Computed values

near-interface S vacancy complexed with 2 F atoms at a-Al₂O₃/monolayer MoS₂, interface 1, 1.5 Å deep in the monolayer MoS₂; HSE06+D3(BJ) (remark: one site in one model; includes a wider rearrangement of the stack; an unsure charge correction; its depth differs with its charge; not checked against measurements); binding energy (positive if bound) relative to 2 separate atoms of interstitial F 1.8 Å into the amorphous Al2O3 (Fermi level at the CBM of monolayer MoS2): -0.79 eV